First-principles data

We ran r2SCAN+rVV10 on H2 adsorbed on clean Ge(100)-(2×2), primitive cell, buckled dimers (molecular adsorbate, areal density 0.78 nm⁻²) and found that its net Bader charge of the adsorbate is 0.00 e and its vacuum energy level shift on adsorption is -0.05 eV.